Within DFT-PBEsol, NaAg2Al3O6 in C2/m (remark: doubtful: the cell and its end members may not have kept one structure) is found to have an energy of mixing ΔE_mix (reference states: NaAlO2 and AgAlO2, both in space group R-3m) of 31.19 meV atom⁻¹.